| Compound | Symmetry | Case | Method | Result |
|---|---|---|---|---|
| Li3PaO4 | Pm-3n, No. 223 | - | r2SCAN meta-GGA | G 69 GPa; Young's modulus 183 GPa |
| CaTiTeO6 | P312 | - | r2SCAN+U, scaled to measurement | Eem(Mn²⁺) from r²SCAN+U 2.39 eV |
| NaReN2 | P6_3/mmc, No. 194 | - | HSE06 hybrid DFT | calculated energy gap 0.70 eV |
| MgSi2O5 | Pbcn, No. 60 | (001)-oriented surface | r2SCAN meta-GGA | E_vac − E_VBM 6.14 eV |